Computed values

a-Ga-Zn-O (cation ratio Ga:Zn = 1:2), Zn atom (neighbours O at 1.89, 1.95 and 1.96 Å; nearest metal Ga at 2.94 Å; 3.89 Å from the defect) at an O vacancy (charge +1; the missing O was bonded to 1 Ga and 3 Zn; nearest metals Ga at 1.9 Å, Zn at 2.2 Å, Zn at 2.3 Å, Zn at 2.5 Å and Zn at 3.5 Å) by r2SCAN (remark: not checked against measurements; a learned potential made the glass; it may ionize in a larger cell; the isotropic part lacks core polarization; this form is never the stable one in HSE06) => isotropic ⁶⁷Zn hyperfine coupling 27.6 MHz, principal ⁶⁷Zn hyperfine value (smallest in size) 27.0 MHz, principal ⁶⁷Zn hyperfine value (middle in size) 27.3 MHz, principal ⁶⁷Zn hyperfine value (largest in size) 28.5 MHz
low-density a-InGaZnO4 (ρ = 4.75 g/cm³), Zn atom (neighbours O at 1.91, 1.93, 2.00 and 2.02 Å; nearest metal Ga at 2.75 Å; 4.55 Å from the defect) at an O vacancy (charge +1; the missing O was bonded to 2 In and 1 Ga; nearest metals Ga at 1.8 Å, In at 2.1 Å, Zn at 3.3 Å, In at 3.5 Å and In at 3.7 Å) by LAK on r2SCAN geometries (remark: not checked against measurements; a learned potential made the glass; the isotropic part lacks core polarization; this form is never the stable one in HSE06) => isotropic ⁶⁷Zn hyperfine coupling 16.5 MHz, principal ⁶⁷Zn hyperfine value (smallest in size) 14.8 MHz, principal ⁶⁷Zn hyperfine value (middle in size) 16.2 MHz, principal ⁶⁷Zn hyperfine value (largest in size) 18.6 MHz
amorphous In-Ga-Zn oxide (In:Ga:Zn = 1:3:6), Zn atom (neighbours O at 1.91, 1.98, 2.00 and 2.09 Å; nearest metal Ga at 2.76 Å; 3.48 Å from the defect) at interstitial H (charge 0; as H on metal; nearest metals Zn at 1.8 Å, Zn at 1.8 Å, Ga at 2.4 Å, Ga at 2.7 Å and Zn at 3.0 Å) by HSE06 on r2SCAN geometries (remark: a learned potential made the glass; the structure isn't a minimum in HSE06; the isotropic part lacks core polarization; this form is never the stable one in HSE06) => isotropic ⁶⁷Zn hyperfine coupling -4.9 MHz, principal ⁶⁷Zn hyperfine value (smallest in size) -4.2 MHz, principal ⁶⁷Zn hyperfine value (middle in size) -4.9 MHz, principal ⁶⁷Zn hyperfine value (largest in size) -5.5 MHz
a-Ga-Zn-O (cation ratio Ga:Zn = 1:5), Zn atom (neighbours O at 1.90, 2.01, 2.02 and 2.13 Å; nearest metal Zn at 2.85 Å; 3.02 Å from the defect) at an O vacancy (charge +1; the missing O was bonded to 2 Ga and 1 Zn; nearest metals Ga at 1.6 Å, Zn at 2.0 Å, Ga at 2.9 Å, Zn at 3.0 Å and Ga at 3.4 Å) by HSE06 on r2SCAN geometries (remark: not checked against measurements; a learned potential made the glass; the isotropic part lacks core polarization; this form is never the stable one in HSE06) => isotropic ⁶⁷Zn hyperfine coupling -7.0 MHz, principal ⁶⁷Zn hyperfine value (smallest in size) -6.1 MHz, principal ⁶⁷Zn hyperfine value (middle in size) -7.3 MHz, principal ⁶⁷Zn hyperfine value (largest in size) -7.6 MHz